{"compound": "trigonal ordered Rb0.5K2.5As", "space_group": "P3m1, No. 156", "system": "(11-20) facet, 14.4 Å thick layer", "method": "PBEsol", "remark": "doubtful", "WF [eV]": 2.3}
{"compound": "rhombohedral VRuCoSi3", "space_group": "R3m, No. 160", "system": "substitutional platinum on the ruthenium site (Pt_Ru), substituted fraction x = 1/4", "method": "PET-OMAD-S (machine-learned potential)", "ΔE_sub [eV]": -0.8}
{"compound": "GdVO4", "space_group": "I41/amd", "system": "Cl substituting for O, 1 in 24", "method": "r²SCAN", "M_tot per cell [μ_B]": 43, "highest spin moment of any atom [μ_B]": 6.937}
{"compound": "Zr4P3S", "space_group": "R-3m", "method": "r2SCAN+SOC", "density of states within about 0.4 eV of the Fermi energy [states/eV per atom]": 0.434}
{"compound": "tetragonal Nb5Cu4Si4", "space_group": "I4/m, No. 87", "system": "substitutional silver on the copper site (Ag_Cu), substituted fraction x = 1/12", "method": "WC", "density of states within about 0.4 eV of the Fermi energy [states/eV per atom]": 0.346}
{"compound": "cubic MnCdAl4O8", "space_group": "F-43m, No. 216", "method": "LDA+U", "total magnetic moment per atom [Bohr magnetons per atom]": 0.4}
{"compound": "monoclinic Rb2ZnAsH", "space_group": "P2_1/m, No. 11", "system": "substitutional aluminum on the zinc site (Al_Zn), substituted fraction x = 1/6", "method": "PBEsol", "ΔE_sub [eV]": 0.6}
{"compound": "CaMgYZn", "space_group": "F-43m", "system": "(110) surface, 7.8 Å film", "method": "LDA", "remark": "doubtful: it includes the strain energy of another functional's geometry", "surface energy σ [J m⁻²]": 0.9}
{"compound": "hexagonal BaPtZn", "space_group": "P-6m2, No. 187", "system": "(11-20) facet, 17.5 Å thick layer", "method": "HISS", "density of states within about 0.2 eV of the Fermi energy [states/eV per atom]": 0.306}
{"compound": "orthorhombic BaLaNO", "space_group": "Pmc2_1, No. 26", "method": "HSE06", "formation energy from the elements [eV per atom]": -1.9}
{"compound": "Ca4Pd4AsP3", "space_group": "Fmm2", "method": "PBEsol", "density of states within about 0.4 eV of the Fermi energy [states/eV per atom]": 0.435, "CaPdAs–CaPdP mixing energy (P-6m2 endmembers as reference) [meV per atom]": 1.251}
{"compound": "tetragonal IrCo", "space_group": "I4_1/amd, No. 141", "system": "(001) facet, 3.7 Å thick layer", "method": "PBEsol", "avg. NN distance rNN [Å]": 2.432, "distance between the top and bottom atomic planes of the slab [Å]": 1.744, "shortest nearest-neighbor distance [Å]": 2.405}
{"compound": "tetragonal La8IrPt5", "space_group": "I-4, No. 82", "method": "PET-OMAD-S (machine-learned potential)", "formation energy from the elements [eV per atom]": -1.0}
{"compound": "hexagonal WMo2VTe8", "space_group": "P-6m2, No. 187", "system": "neutral hydrogen interstitial (H_i), calculated in a cell of 36 atoms", "method": "r²SCAN", "M_tot per cell [μ_B]": 2, "highest spin moment of any atom [μ_B]": 0.701}
{"compound": "Mg3RhPd2Ga3", "space_group": "P-62m", "system": "neutral Mg vacancy, 27-atom cell", "method": "MS0", "remark": "doubtful: the cells may differ in a second way, such as a distortion that only some of them made, so their differences needn't come from the stated change", "density of states within about 0.4 eV of the Fermi energy [states/eV per atom]": 0.367}
{"compound": "tetragonal SrAu2Al2", "space_group": "P4/nmm, No. 129", "system": "neutral aluminum-on-gold antisite (Al_Au) (5-fold site), calculated in a cell of 40 atoms", "method": "PBEsol", "density of states within about 0.4 eV of the Fermi energy [states/eV per atom]": 0.448}
{"compound": "B2 PtAl", "space_group": "Pm-3m, No. 221", "method": "vdW-DF-cx", "remark": "doubtful: it includes the strain energy of another functional's geometry", "formation energy from the elements [eV per atom]": -0.9, "experiment": "PtAl (P213): formation enthalpy -47.95 kcal/mol (298 K)"}
{"compound": "AgSnAsTe3", "space_group": "P21/m", "system": "Si substituting for As, 25% Si", "method": "HSE06", "computed widest band gap in the vicinity of the Fermi level [eV]": 0.262, "computed energy gap between occupied and unoccupied states [eV]": 0.000}
{"compound": "PdBr3", "space_group": "C2/m", "method": "optB88-vdW", "computed electronic band gap [eV]": 0.0}
{"compound": "rhombohedral Ru2Pt3", "space_group": "R-3m, No. 166", "method": "r²SCAN", "density of states within about 0.4 eV of the Fermi energy [states/eV per atom]": 1.019}
{"compound": "Mn2SnF6", "space_group": "P-31m", "system": "(11-20) surface, 5.5 Å film", "method": "HSE03", "computed electronic band gap [eV]": 4.4}
{"compound": "orthorhombic Ta3O7F", "space_group": "Cmmm, No. 65", "system": "(010) facet, 16.0 Å thick layer", "method": "r2SCAN+D3(BJ)", "surface energy σ [J m⁻²]": 1.5}
{"compound": "hexagonal Pd2AgZn6", "space_group": "P-62m, No. 189", "system": "(10-10) facet, 19.2 Å thick layer", "method": "HISS", "computed electronic band gap [eV]": 0.0}
{"compound": "Ca2AgIn", "space_group": "Fm-3m", "method": "PBEsol", "remark": "without LO-TO splitting", "highest phonon wavenumber at q = 0 (without LO–TO splitting) [cm^-1]": 188}